Simulation summary

GGA-PBE predicts that ordered Hf0.25Zr0.75O2 (Amm2) (-2% isotropic strain within the (001) plane) (remark: doubtful) has a directionally averaged hole effective mass (harmonic mean) of 1.241 mₑ. GGA-PBE predicts that ZnCd2SeTe2 (P3m1) (-0.75% isotropic strain within the (0001) plane) has a directionally averaged hole effective mass (harmonic mean) of 0.154 mₑ, an elastic strain energy of 0.571 meV/atom and an average in-plane normal stress (+ tensile, − compressive) of -0.611 GPa. PBE+D3(BJ) predicts that berlinite-type GaPO4 (remark: doubtful) has a directionally averaged hole effective mass (harmonic mean) of 6.724 mₑ. LDA gives ZnCd4MgTe6 (Cm) (-0.5% isotropic strain within the (001) plane) a directionally averaged hole effective mass (harmonic mean) of 0.177 mₑ. GGA-PBE predicts that Sn2ZnHgO6 (R3) (+1.2% isotropic strain within the (0001) plane) (remark: doubtful) has a directionally averaged hole effective mass (harmonic mean) of 3.436 mₑ. GGA-PBEsol gives Zn4MgS4Se (R3m) (under uniaxial strain of +3% in the [0001] direction) a directionally averaged hole effective mass (harmonic mean) of 0.504 mₑ, an elastic strain energy of 6.293 meV/atom and an applied uniaxial stress (σ > 0 for tension) of 3.334 GPa. r²SCAN predicts that HfSiO4 (P63mc) (remark: doubtful) has a directionally averaged hole effective mass (harmonic mean) of 2.172 mₑ. WC gives Rb2CaH2Cl2 (P4/mmm) (on the lattice of K2CaH2Cl2) (remark: doubtful) a directionally averaged hole effective mass (harmonic mean) of 1.966 mₑ.